Simulation summary

Q: What does HSE give for neutral arsenic on the gallium site (site 1 of 5) in Al1 As2 Ga5 Sb4 in Pmm2 (periodic cell with 24 atoms) (remark: doubtful: the moment doesn't fit the electron count, so bands are partly filled on this k-mesh)?
A: The calculated gap between filled and empty levels is 0.000 eV, the net spin moment of the cell is 0.500 μB and the largest spin moment on one atom is 0.077 μB.

Q: What does r²SCAN give for tellurium at the chlorine position (site 1 of 3) in Cl5 Cs2 I1 Sn2 in Amm2 (1 out of 20)?
A: The lattice constant a is 5.575 Å, the lattice constant b is 11.81 Å, the lattice constant c is 11.40 Å, the mean distance from the doped site to its 2 nearest neighbours is 2.871 Å and the change in volume per atom is -0.884 %.

Task: estimate the r2SCAN+D3(BJ)-ATM result for a neutral N vacancy in Sc8C3N in R-3m (48-atom cell).
Answer: density of states within about 0.4 eV of the Fermi level 0.615 states/eV per atom

Q: What does r²SCAN give for Ag3 Cd2 Pd4 in Immm?
A: The density of states within about 0.4 eV of the Fermi level is 0.354 states/eV per atom and the energy of mixing from Pd4Ag5 and Pd4Cd5 in the I4/mmm structure is -32.45 meV/atom.

Q: What does LDA give for a neutral H interstitial in Mg2ZnO3 in P-3m1 (24-atom cell, from the pure elements) (remark: doubtful: it includes the strain energy of another functional's geometry)?
A: The formation energy is 2.80 eV.

Q: What does r²SCAN give for C5 Hf4 Mo1 in R-3m?
A: The lattice constant a is 3.237 Å and the lattice constant c is 39.65 Å.

Q: What does TM give for a neutral palladium vacancy (site 2 of 5) in In1 Pd14 Zr1 in P4/mmm (relative to the pure elements, supercell of 32 atoms) (remark: doubtful: it includes the strain energy of another functional's geometry)?
A: The formation energy is 1.61 eV.

Q: What does r2SCAN+SOC give for the (11-20) surface of BaZrP2 in R-3m (7.8 Å film)?
A: The ionization energy is 3.43 eV.

Task: estimate the r²SCAN result for Si substituting for In (site 1 of 3) in In5Sn3 in P4/mmm (1 in 20) (remark: doubtful).
Answer: substitution energy 1.22 eV

Q: What does HSE give for a neutral O vacancy (next to 1 Al and 3 Ga) in CuGa4AlO8 in F-43m (28-atom cell)?
A: The density of states within about 0.4 eV of the Fermi level is 0.002 states/eV per atom.

Task: estimate the LDA result for a neutral F interstitial in Ga7P3As2Sb2 in Cm (42-atom cell, from the pure elements) (remark: doubtful: it includes the strain energy of another functional's geometry).
Answer: formation energy -2.50 eV

Task: estimate the SOGGA11 result for Bi substituting for Cu in CuMnBr6 in C2/m (1 in 4) (remark: doubtful: it includes the strain energy of another functional's geometry).
Answer: substitution energy -2.70 eV

Task: estimate the BLYP result for Ag1 Au1 Br4 Cu4 I4 in Imm2 (remark: doubtful: it includes the strain energy of another functional's geometry).
Answer: formation energy -0.29 eV/atom

Q: What does r²SCAN give for a neutral magnesium vacancy in Ca1 F4 Mg1 in C2/c (periodic cell with 24 atoms) (remark: doubtful: the moment doesn't fit the electron count, so bands are partly filled on this k-mesh)?
A: The net spin moment of the cell is 1.025 μB and the largest spin moment on one atom is 0.560 μB.

Q: What does MACE-MPA-0 (machine-learned potential) give for phosphorus at the sulfur position (site 2 of 6) in Cd5 Pb3 S6 Te2 in Cm (1 out of 12)?
A: The substitution energy is 1.37 eV.

Q: What does HSE give for GeSi5 in P21/m?
A: The shortest distance between two atoms other than H is 2.348 Å.